crystal  symmetry  case  theory  remark  result
ordered Cd0.75Zn0.25Te  No. 121  -  PBEsol, with the gap widened to HSE06's  -  optical dielectric constant ε∞ with the gap opened to match HSE06 7.3; total (electronic + ionic) dielectric constant with the gap shifted to that of HSE06 9.8
CoRu3Sb9Te3  No. 146  -  r2SCAN  -  net spin moment 0.0 Bohr magnetons per atom
BP7O10N6  No. 1  -  G0W0 from r²SCAN  -  smallest direct bandgap in single-shot GW (G₀W₀) with spin–orbit effects 8.94 eV; theoretical G0W0+SOC direct–fundamental gap difference 0.28 eV
Zn4In2As3I5  No. 25  -  an optimally tuned hybrid with spin-orbit coupling  -  theoretical band gap 1.4 eV
YZr2N3  No. 123  -  r2SCAN  -  density 6.76 g/cm^3; decomposition energy (negative if stable) 46 meV/atom; cohesive energy per atom 6.90 eV atom⁻¹; density of states at the Fermi energy 0.27 per eV per atom
Nb5C4N  No. 160  -  r2SCAN  -  cell volume per atom 11 Å^3/atom
Si4B12O13  No. 164  -  r2SCAN  -  net spin moment 0.0 Bohr magnetons per atom
SrCu6O4  Pbcn  -  r²SCAN+U  -  bulk modulus B0 62 GPa
Lu3Ga2Al3O12 garnet(100)  -  -  r2SCAN  may be polar  surface formation energy 2.5 J m⁻²
Mg5HgSi  No. 123  -  r2SCAN  -  theoretical band gap 0.0 eV
RbK3PbGe3  P-43n  -  r2SCAN  -  cell volume per atom 36 Å^3/atom
Ra2Pb  Fm-3m  (331) surface  r2SCAN  -  workfunction 2.3 eV